Crystal & Space group & Functional & VB1–VB2 splitting [eV] \\
\hline
monoclinic Y$_4$MgSe$_7$ & Cm & r²SCAN+rVV10 & 0.30 \\
triclinic C$_{12}$H$_9$ClN$_2$O$_4$ & P-1 & r²SCAN+rVV10 & 0.05 \\
Ag3CuSe2 & Ibam & r²SCAN & 0.37 \\
monoclinic C$_{10}$H$_{16}$ClNO & P2$_1$ & r²SCAN+rVV10 & 0.11 \\
orthorhombic BaSrAuN & Cmcm & r²SCAN+rVV10 & 0.14 \\
monoclinic C$_3$H$_6$IN$_3$S$_2$ & C2/c & r²SCAN+rVV10 & 0.02 \\
monoclinic Ca$_2$PbSnS$_4$ & P2/m & r²SCAN & 0.92 \\
Sr2PoO4 & Pbam & r²SCAN & 0.16 \\
rhombohedral CaMg$_3$Br$_8$ & R-3m & r²SCAN+rVV10 & 0.11 \\
orthorhombic BaSrZnO$_3$ & Cmcm & r²SCAN & 0.00 \\
KSb2O4H2Te2 & R-3 & r²SCAN & 0.00 \\
tetragonal Ra$_2$H$_2$Po & I4/mmm & r²SCAN+rVV10 & 0.00 \\